## LaSn2Ge in P4/mmm, no. 123
r²SCAN results
interband contribution to ε2 at 0.5 eV: 104
interband contribution to ε2 at 0.75 eV: 67
interband contribution to ε2 at 1 eV: 41
interband contribution to ε2 at 1.25 eV: 29
interband contribution to ε2 at 1.5 eV: 24
interband contribution to ε2 at 2 eV: 20

## HfV3O9 in Cc
r2SCAN+U results
electron effective mass at 6° from the c axis: 1.2 m_e
electron effective mass m* along a direction tilted 6° from the reciprocal axis a*: 1.4 m_e
conduction-band effective mass along b: 1.6 m_e

## Tl4As2O7 in P-3m1, no. 164
r²SCAN results
formation energy from the elements: -1.20 eV/atom

## La2Cu3ZnGe4 in P-4m2, no. 115
r²SCAN results
La 5d orbital occupancy per atom: 2.3
lanthanum 5d band centre (filled states only, Fermi level at zero): -2.79 eV
La 4f orbital occupancy per atom: 0.2
lanthanum 4f band centre (filled states only, Fermi level at zero): -1.80 eV
Cu 3d orbital occupancy per atom: 9.7
copper 3d band centre (filled states only, Fermi level at zero): -3.48 eV

## C2H10Co2F4N2O6P2 in C2/c, no. 15
r2SCAN+rVV10 results
hole eff. mass (19° from [101]): 10 m_e

## Cs4Tc6Se13 in C2/c
r2SCAN with spin–orbit coupling results
spin splitting of the valence band: 0.00 meV
valence-band spin-splitting coefficient α: 0.00 eV Å
magnitude of the conduction-band spin splitting: 0.00 meV
spin-splitting parameter α of the conduction band: 0.00 eV Å

## BiZr2Se6 in C2/m
r2SCAN+rVV10 results
absorption cross section per unit volume of a small sphere in water from 400 to 700 nm: 11 μm²/μm³
absorption cross section per unit volume of a small sphere in water from 700 to 1350 nm: 3.9 μm²/μm³

## LiNp4O12 in P-1, no. 2
r²SCAN results
me* along [011]: 1.6 m_e
me* (2° from [101]): 3.0 m_e
me* (2° from [110]): 23 m_e